DFT results

Compound & Space group & Case & Functional & Remark & Result \\
\hline
rhombohedral LaGaO₃ & R3̄c, rhombohedral & - & TASK & doubtful & m_h* (harmonic average over directions) 1.323 m_e \\
(101̄1)-oriented MgFe₆Ge₆ surface & P6/mmm, hexagonal & film 3.8 angstroms in thickness & DFT (PBEsol) & - & net spin moment 0.66 μB/atom \\
Sr₂TiRuO₆ & Fm3̄m, cubic & neutral titanium-on-strontium antisite (Ti_{Sr}), calculated in a cell of 40 atoms & hybrid DFT (HSE06) & - & D(E) averaged from about 0.4 eV below to about 0.4 eV above E_F 0.042 states/eV per atom; spin polarization P close to the Fermi level -96.05 %; total magnetic moment per cell 6 μ_B; largest single-site spin moment (m_max) 1.297 μ_B \\
ZrVO₄ & P2/c, monoclinic & - & hybrid DFT (HSE06) & - & theoretical energy gap between occupied and unoccupied states 2.370 eV; largest single-site spin moment (m_max) 0.981 μ_B \\
Rh₃Co & P6₃/mmc, hexagonal & neutral vacancy on the rhodium sublattice (V_{Rh}), Co-rich limit, 24-atom supercell & DFT (PBEsol) & - & formation energy E_f 2.15 eV \\
Pd₃AuSn & C2/c, monoclinic & - & DFT (PBEsol) & - & ΔE_f -0.39 eV per atom \\
IrF3 & R-3c & (11-20) surface, 7.4 Å film & PET-MAD-S 1.6 (machine-learned potential) & - & surface energy γ 1.51 J m⁻² \\
ScInGaAlO₆ & R3, rhombohedral & - & DFT (LDA) & - & average electron effective mass 0.34 m_e \\
(100)-oriented YInSe₃ surface & P2₁/m, monoclinic & film 7.0 angstroms in thickness & DFT (r2SCAN) & - & average nearest-neighbor distance 2.627 Å; film thickness measured between the outermost atomic centers 5.073 Å; minimum nearest-neighbour distance 2.525 Å \\
(110)-oriented Ti₅Rh₄Pt surface & P4/mmm, tetragonal & film 8.2 angstroms in thickness & hybrid DFT (HSE06) & - & electron work function 4.33 eV \\
LaMn2BSi2 & P4/mmm & neutral La vacancy, 24-atom cell, from the pure elements & SevenNet-0 (machine-learned potential) & - & formation energy E_f 3.83 eV \\
(010)-oriented BaRu₂Ge₂ surface & Fddd, orthorhombic & film 15.7 angstroms in thickness & hybrid DFT (HSE06) & doubtful: it includes the strain energy of another functional's geometry & surface energy γ 1.63 J m⁻² \\
Ba₃ZnN₂O & P4/mmm, tetragonal & arsenic-for-nitrogen substitution (As_{N}), substitution level 1/8 & evGW0@r2SCAN & - & theoretical largest spacing between adjacent energy levels near the Fermi level 1.154 eV; theoretical energy gap between occupied and unoccupied states 1.154 eV \\
Ti₆CuAlGa & P6̄, hexagonal & - & PET-MAD-S 1.6 (machine-learned potential) & - & Hill shear modulus 58.43 GPa; VRH-averaged elastic modulus E 149.6 GPa; highest Gamma-point phonon wavenumber of the calculated cell 369.2 1/cm; E_mix (ref. Ti₆CuGa₂ and Ti₆CuAl₂, both P6̄2m) -0.374 meV per atom; Hill-averaged Poisson ratio 0.280; v_L (polycrystal) 6.141 km s⁻¹ \\
MoCuAl₄ & P4/mmm, tetragonal & cobalt-for-copper substitution (Co_{Cu}), substitution level 1/4 & hybrid DFT (HSE06) & - & D(E) averaged from about 0.4 eV below to about 0.4 eV above E_F 0.412 states/eV per atom \\
6H-BaFeO₃ & - & rhenium-for-iron substitution (Re_{Fe}) (site 1 of 2), substitution level 1/6 & r2SCAN+rVV10 & - & D(E) averaged from about 0.4 eV below to about 0.4 eV above E_F 0.205 states/eV per atom; spin polarization P close to the Fermi level -80.72 %; total magnetic moment per cell 19 μ_B; largest single-site spin moment (m_max) 3.898 μ_B \\